- baddeleyite (ZrO$_2$), $\mathrm{N_{O}}$-$\mathrm{Si_{Zr}}$ associate, charge 0, spin 1/2, on the O site with 4 Zr at a mean 2.21 Å, about C1 symmetry, nucleus: Zr with 6 O at 2.00 to 2.27 Å and 1 N at 2.86 Å, 2.86 Å from the atom with the most spin: PBEsol on HSE06 geometries (remark: this charge is never the stable one; the isotropic part lacks core polarization) anisotropic component (A∥ − A$_{iso}$)/2 of the ⁹¹Zr hyperfine tensor -1.27 MHz